Simulation summary

When the (10$\bar{1}$1) surface of MgBe$_{2}$N$_{2}$ (P$\bar{3}$m1) is calculated with r²SCAN, the specific surface energy is 1.22 J/m². We ran r²SCAN on the (010) surface of ScMo$_{2}$O$_{6}$ (P2$_{1}$/c) and found that its specific surface energy is 1.05 J/m². When the (11$\bar{1}$) surface of LaMoO$_{4}$ (C2/c) is calculated with r²SCAN, the specific surface energy is 0.86 J/m². When the (112) surface of ZrNi$_{15}$Sn$_{4}$ (P4/mmm) (ISPIN = 1) is calculated with r²SCAN, the specific surface energy is 1.94 J/m². When the (100) surface of BeGeN$_{2}$ (Pna2$_{1}$) is calculated with r²SCAN, the specific surface energy is 2.19 J/m². When the (001) surface of HfFe6Ga6 (Immm) is calculated with r²SCAN, the specific surface energy is 1.80 J/m². We ran r2SCAN+rVV10 on the (20-21) surface of CoAs (P63/mmc) and found that its specific surface energy is 1.43 J/m². When the (010) surface of Zr$_{2}$ZnC (Cmcm) is calculated with r²SCAN, the specific surface energy is 1.61 J/m². When the (110) surface of TiSn2O6 (P42/mnm) is calculated with r²SCAN, the specific surface energy is 1.04 J/m². We ran r²SCAN on the (11$\bar{2}$0) surface of V$_{3}$Ru$_{4}$Si (R$\bar{3}$m) and found that its specific surface energy is 2.52 J/m². When the (10$\bar{1}$0) surface of HgTi$_{3}$N$_{2}$ (P6$_{3}$/mmc) is calculated with r²SCAN, the specific surface energy is 1.71 J/m². When the (110) surface of LaCuNb$_{2}$O$_{7}$ (P4/mmm) is calculated with r²SCAN, the specific surface energy is 1.00 J/m². When the (316) surface of LiAu$_{7}$Al$_{2}$ (I4/mmm) is calculated with r²SCAN, the specific surface energy is 0.97 J/m². When the (010) surface of SrCaMgAs$_{2}$ (Cmc2$_{1}$) is calculated with r2SCAN+rVV10, the specific surface energy is 0.97 J/m². When the (001) surface of potassium triselenide (K$_{2}$Se$_{3}$) (Cmc2$_{1}$) is calculated with r²SCAN (remark: perhaps lowered by a distortion), the specific surface energy is 0.32 J/m². When the (010) surface of BaSnS$_{2}$ (P2$_{1}$/c) is calculated with r²SCAN, the specific surface energy is 0.25 J/m².